Simulation summary

hydroxylated wurtzite ZnO(0001) with 5.6 bridging OH per nm², etch step *Zn + *OH + HF(g) + HF(g) → *Zn-F + HF(g) + H2O(g) (HF turning OH into H2O, with a second HF as the proton's relay), 1.08 nm² cell by r2SCAN+rVV10 (remark: not checked against measurements; a higher saddle may lie on the way; the polar slab has an unscreened field; the product is barely a minimum; the saddle covers only a later part of the step; the saddle covers only part of the step) → reverse barrier (from the adsorbed products) 0.00 eV
near-interface dangling-bond defect on a Si atom bonded to two other Si atoms and one O, in Al-doped HfO2/SiO2 on (001) silicon, 0.4 Å into the Si from interface 4, the lower (001) face of Si against SiO2, total charge 0, reaction: Si• + H2 → Si-H + H by LC-ωPBE (remark: one path at one site in one model; the released atom ends up bonded, not free; an end point may not be fully relaxed; the same calculation in HSE06 missed its lab check) → reverse barrier 0.97 eV